First-principles data

optB88-vdW gives CsGdHgSe3 (Cmcm, #63) an energy of formation of -1.30 eV per atom.
BLYP predicts that Rh2TiSn (I4/mmm, #139) has a volume of 16.6 Å³ per atom.